Calculated properties

- trigonal HgZnSSe (space group P3m1, #156): r²SCAN+rVV10 bulk modulus 64 GPa
- InAl3C3 (space group P-6m2): PET-OMAD-S (machine-learned potential) bulk modulus 127 GPa
- cubic Li$_4$NaAg$_3$S$_4$ (space group P$\bar{4}$3m, #215): SevenNet-0 (machine-learned potential) bulk modulus 45 GPa
- Mg₄SSeTe₂ (space group #6): DFT (PBEsol) bulk modulus 43 GPa